Simulation summary

At the hybrid DFT (HSE06) level, ordered PbTe₀.₁S₀.₁Se₀.₈ (P1̄) shows a Te–neighbour distance averaged over the 6 closest atoms of 3.185 Å.

According to DFT (r2SCAN), Ca₆SeTeS₄ (C2) has a Te–neighbour distance averaged over the 6 closest atoms of 3.055 Å and a S–neighbour distance averaged over the 6 closest atoms of 2.901 Å.

At the DFT-PBEsol level, Tl8S2TeSe (P-1) shows a Te–neighbour distance averaged over the 6 closest atoms of 3.150 Å.

At the DFT-PBEsol level, SnGe₅Se₃Te₃ (Cm) shows a Te–neighbour distance averaged over the 6 closest atoms of 2.984 Å.

At the DFT-PBEsol level, Al₅AsTe₂Se₂ (Immm) shows a Te–neighbour distance averaged over the 6 closest atoms of 2.831 Å.

According to hybrid DFT (HSE06), ordered PbS₀.₂Te₀.₂Se₀.₆ (Imm2) has a Te–neighbour distance averaged over the 6 closest atoms of 3.181 Å.

According to DFT (r2SCAN), Ca₆SeTe₅ (C2/m) has a Te–neighbour distance averaged over the 6 closest atoms of 3.180 Å.

At the DFT (r2SCAN) level, Na₂LaSbTeS₃ (Pm) shows a Te–neighbour distance averaged over the 6 closest atoms of 3.129 Å and a S–neighbour distance averaged over the 6 closest atoms of 2.952 Å.